Compound  Symmetry  System  Functional  Remark  Result
a-InGaZnO (In:Ga:Zn = 3:2:1)  -  In atom (bonded to 6 O; 2.82 Å from the defect) at interstitial H (charge -1; as H on metal; nearest metals In at 1.9 Å, In at 2.2 Å, In at 2.7 Å, In at 2.8 Å and Ga at 2.9 Å)  r2SCAN meta-GGA  such values missed their lab check, which had only other elements; a learned potential made the glass; usually not the lowest form at this charge  C_Q(¹¹⁵In) 202 MHz; asymmetry parameter of the nuclear quadrupole interaction 0.72
cubic BN  -  Mg_i, charge q = 0, n_def = 1×10²⁰ cm⁻³  PBEsol (partly with r2SCAN force constants) + T-matrix and Boltzmann transport  the same calculation in r2SCAN missed its lab check; from a small supercell, whose images affect the defect strongly  lattice thermal conductivity κL at 200 K 455 W/m-K; lattice thermal conductivity κL at 400 K 221 W/m-K; lattice thermal conductivity κL at 600 K 190 W/m-K
O interstitial near the HfO2/GaN(0001) interface  -  1.0 Å into the amorphous HfO2 from interface 1, the Ga face, (0001), of GaN against HfO2, bonded to 2 Ga + 1 N at charge +2, bonded to 1 Ga + 2 Hf at charge -2  HSE06 hybrid DFT  one site in one model; a metastable level; its depth differs with its charge; this method missed its lab check; includes rebonding  vertical trap level above EV of GaN, charge state +2 → +1 1.59 eV; reorganisation energy released in charge state +1 after vertical charge transition from +2 0.93 eV; mass-weighted displacement ΔQ between charge states +2 and +1 18.0 amu^½ Å
wurtzite AlN  P63mc  Si on Al's site next to interstitial N, charge +1, Cs symmetry, local vibrational mode: the highest of 2, mainly a stretch of N-N  r2SCAN meta-GGA  -  harmonic wavenumber shift Δν for ¹⁵N-for-¹⁴N substitution at the defect's nitrogen atom -27.1 cm⁻¹; ²⁸Si→³⁰Si isotope shift of the harmonic frequency for the defect's Si atom -1.0 cm⁻¹; Δω_harm (¹⁴N → ¹⁵N, one N at 1.36 Å from the defect N) -16.2 cm⁻¹
cubic diamond (C)  -  Ag_C, net magnetization 1 μB (q = +2), 2 μB (q = +1)  r2SCAN meta-GGA  the spin is unsure; such energies were too low in their lab check  classical (Franck-Condon) emission energy for radiative electron capture at charge +2 4.12 eV; optical ionization energy (vertical) for hole detrapping from charge +2 0.23 eV
wurtzite GaN  P6_3mc, hexagonal  nearest-neighbor Sc_Ga–Cd_Ga pair, charge -1, atom: Cd with 4 N at 2.18 Å, part of the defect  r2SCAN ΔSCF  such values missed their lab check, which had only other elements  Cd 3d XPS chemical shift vs. Cd on the Ga site (q = -1) 0.06 eV; initial-state component of the Cd 3d XPS chemical shift, referenced to cadmium substituting for gallium in the -1 charge state 0.09 eV; final-state contribution to the Cd 3d core-level shift relative to Cd on the Ga site in charge state -1 -0.03 eV
amorphous SiO2 with a surface OH density of 4.1 nm⁻²  -  reaction O-H* + O-Sn(iPr)(NMe2)2* → (O)2Sn(iPr)(NMe2)* + HNMe2 (later ligand exchange; following O-H* + Sn(iPr)(NMe2)3 → O-Sn(iPr)(NMe2)2* + HNMe2; the grafted Sn is bonded to one O of the surface), 1.45 nm² surface cell  rev-vdW-DF2//r2SCAN+rVV10  not checked against measurements; may be largely strain; one patch of a glass that a learned potential made  reaction energy to the separated products 0.58 eV; ΔEr to the adsorbed state, before desorption -0.16 eV; desorption energy of the gas-phase product 0.74 eV
near-interfacial V_O in an amorphous ZrO2/Al2O3 bilayer, both layers amorphous  -  within non-crystalline Al2O3, 5.2 Å from interface no. 1  r2SCAN meta-GGA  one site in one model; shallow levels aren't counted; a nearby site is lower; a lower state of another sort isn't counted; a lower structure may be missing  stable charge state at the VBM of amorphous ZrO2 2 e; defect charge state with the Fermi level at the conduction band edge of amorphous ZrO2 0.00 e
an O vacancy in amorphous In-Ga oxide (In:Ga = 1:2)  -  mean over sites  HSE06 hybrid DFT  a learned potential made the glass; not checked against measurements; the RPA puts such levels lower in energy; some of its traps are shallow in r2SCAN, and may ionise in a larger cell  (2+/0) defect level below the bottom of the conduction band -0.01 eV; (+2/0) charge transition level below the conduction band minimum, after any downhill hop in each charge state -0.15 eV
hexagonal La2O3  P-3m1, trigonal  nearest-neighbor H_i–Sr_La pair, charge 0, C1 symmetry, atom: the defect's H, with 1 O, 1 Sr and 2 La as neighbours  r2SCAN meta-GGA  -  Einstein wavenumber ν̃_E in the stiffest direction with the remaining atoms held fixed 3408 cm⁻¹; Einstein wavenumber along the intermediate principal axis (all other atoms fixed) 1122 cm⁻¹; ν̃_E (softest axis, all other atoms fixed) 532 cm⁻¹
the gas-phase dissociative electron attachment e⁻ + Co(NH2)(cod) → Co(cod) + NH2⁻  -  cod: 1,5-cyclooctadiene  r2SCAN-D4//ωB97X-D3(BJ)  not checked against measurements  minimum energy thermochemically required for the reaction at 0 K 2.52 eV
Ar-doped Σ5 (210)[001] symmetric tilt grain boundary of bcc Mo  -  solute coverage of one atom per 0.89 nm²  DFT (PBEsol)  only its sign in r2SCAN was checked against measurements  Rice-Wang change in work of separation per solute atom, solute left in its as-cleaved position (negative if embrittling) -6.17 eV